{"formula": "Ta5Zn(001)", "sg": "P21/m, no. 11", "xc": "r²SCAN", "remark": "on (001), nearest to Zn", "r2SCAN H2O(g) dissociative chemisorption barrier [eV]": 0.54, "activation barrier Ea for H2O(ads) dissociation calculated with the r2SCAN functional [eV]": 0.93, "transition-state (TS) energy for H2O splitting at the r2SCAN level [eV]": 0.54}
{"formula": "Ga2PBr3", "sg": "I-42d", "xc": "HSE", "theoretical band gap [eV]": 3.09}